DFT results

compound, space group, method, result
orthorhombic TiNi5Pt6, "Cmmm, no. 65", r2SCAN, saturation magnetization 0.37 T; spin polarization of the density of states at the Fermi level -55 %
RhPd2Pt, P4/mmm, r2SCAN, saturation magnetization 0.48 T; spin polarization of the density of states at the Fermi level -38 %
orthorhombic Zr6Mn2Au, "Immm, no. 71", r2SCAN, saturation magnetization 0.13 T; spin polarization of the density of states at the Fermi level 10 %
tetragonal CoPt2, "I4/mmm, no. 139", r2SCAN, saturation magnetization 0.76 T; spin polarization of the density of states at the Fermi level -46 %
tetragonal HfTaFe, "I4mm, no. 107", r2SCAN, saturation magnetization 0.20 T; spin polarization of the density of states at the Fermi level -11 %
monoclinic C12H12CoO6, "P2_1/c, no. 14", r2SCAN+rVV10, saturation magnetization 0.12 T
Ti2AuIn, P4/mmm, r2SCAN, saturation magnetization 0.36 T; spin polarization of the density of states at the Fermi level 35 %
trigonal NiIrCl6, "P-31c, no. 163", r2SCAN+U+rVV10, saturation magnetization 0.067 T; spin polarization of the density of states at the Fermi level 100 %